Relaxed structures from a DFT study of an interstitial O2 molecule in amorphous Ga-Zn oxide (Ga:Zn = 5:1)

They can include metastable forms and reference structures, such as a clean host or a free molecule. Learned potentials proposed many of the starting structures, and made any amorphous part.

A periodic cell (Ga60O104Zn12, charge -2), relaxed in HSE06:
176
Lattice="12.8936 0 0 0 12.8936 0 0 0 12.8936" pbc="T T T"
O 1.895 2.825 0.026
O 11.832 2.522 0.148
O 3.772 11.839 0.134
O 9.262 1.047 0.156
Ga 7.431 1.282 0.229
O 0.491 5.02 0.183
O 3.538 5.571 0.205
Zn 7.168 7.537 0.346
O 0.253 7.598 0.402
O 1.168 0.091 0.506
Ga 5.237 4.86 0.605
Ga 12.302 9.4 0.584
O 4.632 3.084 0.789
O 3.521 9.046 0.796
Zn 10.11 12.254 0.774
Ga 2.333 4.392 0.945
O 11.642 11.139 0.918
O 7.975 9.28 1.118
O 5.611 6.953 1.198
O 10.725 8.406 1.156
O 8.773 3.83 1.311
O 11.088 5.901 1.329
Ga 5.002 12.394 1.369
Zn 2.486 1.53 1.481
O 0.869 10.135 1.596
Ga 0.03 6.298 1.733
Ga 0.259 11.934 1.78
Ga 12.204 2.164 1.901
O 3.641 3.305 1.862
O 7.15 1.518 2.077
O 11.601 0.444 2.229
Ga 10.092 4.667 2.248
O 6.274 4.766 2.157
Ga 2.464 9.478 2.177
Ga 7.377 3.346 2.418
O 1.503 5.327 2.404
O 6.253 11.527 2.367
O 9.034 11.881 2.397
O 4.012 0.547 2.499
O 0.966 2.171 2.728
Ga 8.526 10.109 2.675
O 11.313 3.453 2.884
Ga 10.524 7.524 2.873
Ga 5.834 6.504 3.001
Ga 7.658 0.007 3.16
O 2.031 8.023 3.21
Zn 5.377 10.03 3.301
O 3.525 10.479 3.274
O 9.531 5.977 3.45
O 12.299 7.245 3.366
Ga 2.523 6.294 3.546
O 1.064 12.316 3.531
O 9.661 8.953 3.623
O 6.019 8.302 3.685
Ga 10.772 0.186 3.844
O 4.225 5.868 3.825
O 9.166 1.041 4.107
Ga 4.677 0.421 4.187
Ga 0.877 1.085 4.225
O 7.701 3.468 4.213
O 7.874 10.505 4.398
O 6.474 0.005 4.62
Ga 0.639 8.05 4.569
Zn 11.878 3.297 4.704
O 6.561 6.07 4.699
O 0.602 9.906 4.732
Zn 2.336 11.012 4.698
O 4.701 2.206 4.811
O 12.021 1.31 4.911
Zn 8.382 5.372 4.94
O 10.892 11.727 5.016
O 1.579 6.466 5.104
Ga 6.333 2.859 5.296
Ga 9.126 9.41 5.432
O 3.631 12.436 5.402
Ga 6.417 7.988 5.483
Ga 9.181 2.199 5.555
Ga 4.831 5.526 5.577
O 1.78 1.877 5.706
O 10.19 3.744 5.703
Ga 12.066 10.507 5.672
Ga 7.073 11.437 5.886
O 5.908 9.897 6.026
O 12.74 4.296 6.101
O 3.126 4.5 6.088
O 8.181 7.901 6.075
O 10.862 9.166 6.133
Ga 3.488 2.711 6.156
O 7.575 2.285 6.438
Ga 1.428 5.222 6.4
O 5.626 4.095 6.492
O 5.042 7.092 6.543
O 2.973 9.855 6.521
O 0.372 8.098 6.59
Zn 11.242 0.101 6.748
O 8.613 10.688 6.789
O 8.216 5.243 6.922
O 9.692 1.131 7.037
Ga 11.141 4.699 6.996
O 10.645 6.482 7.044
Ga 3.717 12.753 7.203
Ga 4.626 9.877 7.332
O 12.371 11.443 7.254
O 6.848 12.699 7.302
Ga 1.16 1.513 7.431
Ga 11.616 8.02 7.38
Ga 1.831 8.797 7.449
O 3.981 1.646 7.576
Ga 8.86 6.792 7.679
O 1.942 12.746 7.755
Ga 8.056 1.18 7.907
Ga 6.943 4.333 7.862
O 12.358 1.226 8.045
O 2.794 7.443 8.149
O 1.052 5.465 8.156
O 4.638 11.53 8.181
Ga 4.661 6.99 8.412
Ga 8.59 10.079 8.483
O 1.76 2.797 8.584
Ga 0.751 11.609 8.555
O 8.778 8.3 8.747
O 5.248 8.726 8.678
O 11.465 4.312 8.787
O 7.375 2.819 8.868
O 6.097 5.646 8.891
O 1.325 9.909 8.893
Ga 6.31 12.141 8.999
O 11.815 8.39 9.102
Ga 0.431 3.98 9.199
O 7.098 10.544 9.443
O 8.123 0.24 9.541
O 9.018 5.866 9.473
Ga 2.054 6.324 9.503
O 10.024 10.8 9.541
Zn 3.376 2.022 9.563
Ga 12.254 1.05 9.873
O 3.829 6.01 9.856
O 5.583 0.621 10.018
O 4.81 3.198 10.202
Ga 10.451 5.027 10.197
O 0.423 12.463 10.215
Ga 6.403 2.249 10.329
Ga 10.954 9.356 10.321
Ga 5.191 4.963 10.413
Ga 5.777 9.378 10.373
O 12.725 2.687 10.53
Zn 8.436 7.359 10.543
Ga 9.402 12.293 10.505
O 1.066 4.998 10.63
Ga 1.037 9.337 10.638
O 10.666 0.776 10.745
O 1.366 7.551 10.737
O 3.047 0.572 10.927
O 5.019 10.962 10.988
O 4.39 8.519 11.33
O 9.789 3.758 11.351
O 11.358 6.247 11.353
O 9.793 8.601 11.537
O 7.171 8.651 11.455
O 12.343 9.64 11.523
O 2.069 10.59 11.494
Ga 4.681 12.717 11.482
Ga 1.728 12.426 11.737
Ga 0.303 6.397 11.777
O 7.255 2.617 11.9
O 6.196 5.186 11.924
Ga 10.297 2.155 12.033
Ga 0.38 3.378 12.141
O 8.976 11.454 12.083
Ga 3.743 10.1 12.176
Zn 8.135 4.465 12.312
Ga 8.486 9.74 12.304
O 8.643 6.422 12.565
O 5.983 0.224 12.816
Ga 10.378 7.049 12.78
Zn 4.039 7.394 12.851
